DFT results

According to r2SCAN+rVV10, a F4̄3m BP(111)B/P4₂/nmc HfO₂(101) junction, coincidence cell 2 has a work of separation W_sep of 1.56 J/m^2, a minimum distance across the interface d_min of 1.58 Å and a dipole potential step across the interface of 2.34 eV.

At the r2SCAN+rVV10 level, a Pn3̄m Cu₂O(110)/R3̄m CuGaO₂(011̄2) junction shows a work of separation W_sep of 1.03 J/m^2, a minimum distance across the interface d_min of 1.87 Å and a dipole potential step across the interface of 0.0162 eV.